Simulation summary

formula	symmetry	system	theory	remark	result
WPt2	Immm	-	PBEsol+SOC	-	density of states N(E) averaged over approximately EF ± 0.2 eV 0.559 states/eV per atom
Al₂Y₆O	Fm-3m, cubic	-	optB88-vdW	-	density of states N(E) averaged over approximately EF ± 0.2 eV 0.850 states/eV per atom
Ge₂Sn₅Si	Cmm2, orthorhombic	ε_biax = +3% in the (001) plane, all other strains zero	PBEsol	-	density of states N(E) averaged over approximately EF ± 0.2 eV 0.134 states/eV per atom; E_strained − E_unstrained 18.36 meV/atom; mean in-plane stress (negative in compression) 2.907 GPa
GaCa₃N	Pm-3m, cubic	-	LDA	-	density of states N(E) averaged over approximately EF ± 0.2 eV 0.769 states/eV per atom; polycrystalline shear modulus in the Voigt-Reuss-Hill approximation 39.53 GPa; Young's modulus (Voigt–Reuss–Hill average) 95.91 GPa; C11 106.0 GPa; C12 30.62 GPa; C44 40.80 GPa
PbPd₇	I4/mmm, tetragonal	-	AM05	-	density of states N(E) averaged over approximately EF ± 0.2 eV 1.258 states/eV per atom
ZrPt2S2Te4	P3m1	+0.75% biaxial strain in the (0001) plane	r2SCAN+rVV10	-	density of states N(E) averaged over approximately EF ± 0.2 eV 0.409 states/eV per atom; E_strained − E_unstrained 1.110 meV/atom; mean in-plane stress (negative in compression) 0.977 GPa
SiGe	R3	at 7.5 GPa	GFN1-xTB (tight binding)	-	density of states N(E) averaged over approximately EF ± 0.2 eV 0.127 states/eV per atom
CoRhCaP₂	I-4m2, tetragonal	-	LDA	-	density of states N(E) averaged over approximately EF ± 0.2 eV 0.747 states/eV per atom; spin polarisation in the vicinity of the Fermi level 3.50 %; largest atomic spin magnetic moment 0.477 Bohr magnetons
MoW₃	Pm-3n, cubic	-	LDA (VWN)	doubtful	density of states N(E) averaged over approximately EF ± 0.2 eV 0.444 states/eV per atom
Hg₃CdRh₂	Cmmm, orthorhombic	-1.5% uniaxial strain parallel to [010]	SCAN	-	density of states N(E) averaged over approximately EF ± 0.2 eV 0.360 states/eV per atom
Cu3Au-type SnPt₃	-	(001) in-plane biaxial strain of +1%	r2SCAN	-	density of states N(E) averaged over approximately EF ± 0.2 eV 0.285 states/eV per atom; Fermi velocity averaged over the Fermi surface 3.278 10⁵ m/s; E_strained − E_unstrained 2.457 meV/atom; mean in-plane stress (negative in compression) 2.293 GPa
Zr2AlN	R-3m	-	r2SCAN+rVV10	-	density of states N(E) averaged over approximately EF ± 0.2 eV 0.353 states/eV per atom; Fermi velocity averaged over the Fermi surface 5.016 10⁵ m/s
GaMgPt₂	P4/mmm, tetragonal	-	LDA	-	density of states N(E) averaged over approximately EF ± 0.2 eV 0.259 states/eV per atom
MoIrRuNb	Pmmm, orthorhombic	at the lattice parameters of NbRuIrCo	mBEEF	-	density of states N(E) averaged over approximately EF ± 0.2 eV 0.856 states/eV per atom; Fermi velocity averaged over the Fermi surface 6.191 10⁵ m/s
RuSF	P3m1, trigonal	-	r2SCAN+SOC	-	density of states N(E) averaged over approximately EF ± 0.2 eV 0.456 states/eV per atom; largest atomic spin magnetic moment 0.629 Bohr magnetons; maximum absolute m_orb over all atomic sites 0.014 Bohr magnetons
AlHf₂C	R-3m, rhombohedral	-	r2SCAN	-	density of states N(E) averaged over approximately EF ± 0.2 eV 0.248 states/eV per atom; Fermi velocity averaged over the Fermi surface 6.440 10⁵ m/s